## Zr₂Ni₁₇ (R3̄m)
DFT (r2SCAN) results
density of states at the Fermi level: 1.01 per eV per atom

## YPtSn2 (Cmcm)
DFT (r2SCAN) results
density of states at the Fermi level: 0.30 per eV per atom

## TmSnGe (Cmcm)
DFT (r2SCAN) results
density of states at the Fermi level: 0.39 per eV per atom

## La2Pt3ZnGe4 (P-4m2)
DFT (r2SCAN) results
density of states at the Fermi level: 0.36 per eV per atom

## La₁₀Ga₅Br₄ (I4/mcm)
r2SCAN+rVV10 results
density of states at the Fermi level: 0.44 per eV per atom

## Ti₃PdO (I4/mcm)
DFT (r2SCAN) results
density of states at the Fermi level: 0.67 per eV per atom

## PdZr₂Se₆ (C2/m)
r2SCAN+rVV10 results
density of states at the Fermi level: 0.37 per eV per atom

## CrCoNi₃ (P2₁/m)
DFT (r2SCAN) results
density of states at the Fermi level: 0.95 per eV per atom

## Sr₂AgAl₄Ge₃ (P4̄m2)
DFT (r2SCAN) results
density of states at the Fermi level: 0.28 per eV per atom

## TlAg₂CaF₈ (P2/m)
DFT (r2SCAN) results
density of states at the Fermi level: 0.30 per eV per atom

## La₂ScAl (P4mm)
DFT (r2SCAN) results
density of states at the Fermi level: 0.83 per eV per atom

## Ag3Au4Ga (Immm)
DFT (r2SCAN) results
density of states at the Fermi level: 0.28 per eV per atom

## Sc₆Ni₂Ga (Immm)
DFT (r2SCAN) results
density of states at the Fermi level: 0.81 per eV per atom

## ScMg₂In (P4/mmm)
DFT (r2SCAN) results
density of states at the Fermi level: 0.52 per eV per atom

## Sc₃Zr₃RhTe₂ (P6̄2m)
DFT (r2SCAN) results
density of states at the Fermi level: 0.83 per eV per atom

## CuNiIO₆ (P4₂nm)
DFT (r2SCAN) results
density of states at the Fermi level: 0.039 per eV per atom

## La₅AgSi₂ (I4/mcm)
DFT (r2SCAN) results
density of states at the Fermi level: 0.93 per eV per atom

## Zr4Fe2In5 (P2/m)
DFT (r2SCAN) results
density of states at the Fermi level: 0.46 per eV per atom

## Ba6IrIn2 (P21/c)
DFT (r2SCAN) results
density of states at the Fermi level: 0.40 per eV per atom

## La2Ir3Ge5 (Ibam)
DFT (r2SCAN) results
density of states at the Fermi level: 0.36 per eV per atom

## Y₂HfIr₄Ge₃ (P4̄m2)
DFT (r2SCAN) results
density of states at the Fermi level: 0.41 per eV per atom

## AuSbO₃ (C2/m)
DFT (r2SCAN) results
density of states at the Fermi level: 0.031 per eV per atom

## SrPt₃ (R3̄m)
DFT (r2SCAN) results
density of states at the Fermi level: 0.54 per eV per atom

## VFe₅Si₄ (P4/mmm)
DFT (r2SCAN) results
density of states at the Fermi level: 0.33 per eV per atom